DFT results

compound  symmetry  case  theory  result
monoclinic Pt5Sn  C2/m, monoclinic  -  GGA-PBEsol  frequency of the lowest Γ-point optical mode (negative values denote imaginary frequencies) 64.37 cm-1
rhombohedral boron monoselenide  R3m, rhombohedral  -  r2SCAN+rVV10  volume 16 Å³ per atom
orthorhombic K3F2Br  Immm, orthorhombic  -  r2SCAN meta-GGA  frequency of the lowest Γ-point optical mode (negative values denote imaginary frequencies) 51.78 cm-1; average electronic part of the relative permittivity 2.145; direction-averaged n(0) 1.464
FrNa2AsSe4  I-42m  -  TASK  theoretical band gap Eg 2.2 eV
trigonal Mo3S2Se4  P-3m1, trigonal  -  HSE12s  theoretical band gap Eg 0.0 eV
monoclinic ScBiSe3  P2_1/m, monoclinic  -  r2SCAN meta-GGA  heat of formation -1.2 eV atom⁻¹
tetragonal Sc2CuSi2  P4/mbm, tetragonal  lattice fixed to that of Sc2AgSi2  r2SCAN meta-GGA  density of states within about 0.2 eV of the Fermi energy 0.483 states/eV per atom
monoclinic Hf2ZrTi3N6  C2/m, monoclinic  at 6 GPa  r2SCAN meta-GGA  frequency of the lowest Γ-point optical mode (negative values denote imaginary frequencies) 90.41 cm-1